DFT results

We ran LAK on r2SCAN geometries on a Zn atom (bonded to 4 O; 3.95 Å from the defect) at an O vacancy holding one H (charge +1; as H on metal; the missing O was bonded to 3 In and 1 Ga; nearest metals Ga at 1.9 Å, In at 2.3 Å, In at 2.4 Å, In at 2.5 Å and In at 3.0 Å) in amorphous InGaZnO4 of low density (5.53 g/cm³) (remark: such values missed their lab check; a learned potential made the glass) and found that its nuclear quadrupole coupling constant C_Q of ⁶⁷Zn is -24.2 MHz.